Simulation summary

At the PBEsol level, Li2ClF (P4/mmm) shows a cell volume per atom of 12.7 Å^3/atom.

At the PBE+D3 level, a sheet of Bi2Sb4Se6Te3 (C2/m) (2 layers) shows an ionization potential of 5.20 eV.